At the r2SCAN meta-GGA level, K2PbBrF6 (Fm-3m) shows a formation energy per atom of -2.1 eV per atom.
According to PBE+D3(BJ), MgCd3S2Se2 (P3m1) (remark: doubtful: it includes the strain energy of another functional's geometry) has a formation energy per atom of -0.8 eV per atom.
Experimentally, CdS (hexagonal, P63mc) has a formation enthalpy of -161.9 kJ/mol. According to PET-OMAD-S (machine-learned potential), rock-salt CdS has a formation energy per atom of -0.5 eV per atom.
According to GGA-PBEsol, KLaHf2O6 (Amm2) has a formation energy per atom of -3.3 eV per atom.
According to vdW-DF-C09, GaAlSe3 (C2/m) (remark: doubtful: it includes the strain energy of another functional's geometry) has a formation energy per atom of -0.7 eV per atom.
According to DFT-LDA, Na2AgI3 (P-3m1) (remark: doubtful: it includes the strain energy of another functional's geometry) has a formation energy per atom of -1.1 eV per atom.
At the GGA-PBE level, HgZn3S4 (P3m1) shows a formation energy per atom of -0.8 eV per atom.
At the GGA-PBEsol level, La2ScAlO6 (P4/mmm) shows a formation energy per atom of -3.4 eV per atom.
According to DFT-LDA, VSnPtSe6 (P3m1) (remark: doubtful: it includes the strain energy of another functional's geometry) has a formation energy per atom of -0.4 eV per atom.
According to r2SCAN meta-GGA, Cd3BeS3Se (R3m) has a formation energy per atom of -0.8 eV per atom.
According to SevenNet-0 (machine-learned potential), K2Sn2Si2O7 (P-3m1) has a formation energy per atom of -2.3 eV per atom.
According to GGA-PBE, AuScO3 (C2/c) has a formation energy per atom of -1.7 eV per atom.
According to MACE-MPA-0 (machine-learned potential), ordered Cd0.5Zn0.5O (P4/nmm) (remark: doubtful: it includes the strain energy of another functional's geometry) has a formation energy per atom of -1.0 eV per atom.
At the PBE+D3(BJ) level, HfZrTiTe6 (P3m1) shows a formation energy per atom of -0.8 eV per atom.
According to GGA-PBE, CrFe2Al (Fm-3m) (remark: doubtful: it includes the strain energy of another functional's geometry) has a formation energy per atom of -0.1 eV per atom.
At the GGA-PBEsol level, TaRhRu2 (P4/mmm) shows a formation energy per atom of -0.3 eV per atom.
According to PET-OMat-S (machine-learned potential), PtCo3SiS2 (R-3m) has a formation energy per atom of -0.1 eV per atom.
According to PET-MAD-S 1.6 (machine-learned potential), Y2PBrCl2 (Pmmm) has a formation energy per atom of -2.0 eV per atom.
At the GGA-PBE level, PbHgSe2 (R-3m) shows a formation energy per atom of -0.3 eV per atom.
According to MACE-MPA-0 (machine-learned potential), PbCdSe2 (P3m1) has a formation energy per atom of -0.5 eV per atom.
At the DFT-LDA level, NbMoS3Se (P3m1) (remark: doubtful: it includes the strain energy of another functional's geometry) shows a formation energy per atom of -1.1 eV per atom.
At the GGA-PBEsol level, Mg4Zn3O7 (R-3m) (remark: doubtful: it includes the strain energy of another functional's geometry) shows a formation energy per atom of -2.2 eV per atom.
At the SevenNet-l3i5 (machine-learned potential) level, HfZr2TiN4 (C2) shows a formation energy per atom of -1.7 eV per atom.
According to DFT-LDA, B4NPAs2 (Pmm2) (remark: doubtful: it includes the strain energy of another functional's geometry) has a formation energy per atom of 0.2 eV per atom.